a free-standing (100) film of 6 cation layers cut from brookite (Pbca) TiO2, indexed on a 9.2 × 5.4 × 5.1 Å cell, with 1 HCl taken up on each face per 28 Å² cell by r2SCAN+rVV10 (remark: not checked against measurements) => mean bond length of Cl bound to 1 cation (at the surface) 2.32 Å, mean Bader charge of Cl bound to 1 cation (at the surface) -0.60 e, mean bond length of O bound to 2 cations (at the surface) 1.81 Å, mean Bader charge of O bound to 2 cations (at the surface) -1.02 e, mean bond length of O bound to 3 cations (at the surface) 1.95 Å, mean Bader charge of O bound to 3 cations (at the surface) -1.16 e
isolated slab with 8 metal-atom layers built from bulk P42/nmc ZrO$_2$ in the (100) orientation, indexed on a 3.6 × 3.6 × 5.2 Å cell, with 1 HCl taken up on each face per 37 Å² cell by r2SCAN+rVV10 (remark: not checked against measurements) => mean bond length of Cl bound to 1 cation (at the surface) 2.43 Å, mean Bader charge of Cl bound to 1 cation (at the surface) -0.69 e, mean bond length of O bound to 3 cations (at the surface) 2.11 Å, mean Bader charge of O bound to 3 cations (at the surface) -1.30 e, mean bond length of OH bound to 2 cations (at the surface) 2.22 Å, mean Bader charge of OH bound to 2 cations (at the surface) -0.71 e